First-principles data

When hydrogen loss from adsorbed CH2CCHC(CH2)OH (CH2CCHC(CH2)OH* → CH2CCHC(CH2)O* + H*) on the Ni/Si-terminated NiSi(010) slab with bulk axes b < a < c is calculated with harmonic transition-state theory on RPBE//rev-vdW-DF2, the lg(k_fwd/s⁻¹) at 200 °C is 4.8, the lg(k_fwd/s⁻¹) at 300 °C is 6.1, the lg(k_fwd/s⁻¹) at 400 °C is 7.0, the 300 °C reverse rate constant per site at unit coverages, log10(k/s⁻¹) is 1.4 and the log10 of the reaction probability per incident gas molecule at 300 °C is 0.0. We ran harmonic transition-state theory on RPBE//rev-vdW-DF2 on the reaction Hf(N(CH3)2)3(NH3)(Cp)* → Hf(N(CH3)2)2(NH3)(Cp)* + N(CH3)2* on Hf/N-terminated HfN(100) and found that its lg(k_fwd/s⁻¹) at 200 °C is 5.2, its lg(k_fwd/s⁻¹) at 300 °C is 6.6, its lg(k_fwd/s⁻¹) at 400 °C is 7.6 and its 300 °C reverse rate constant per site at unit coverages, log10(k/s⁻¹) is -1.4.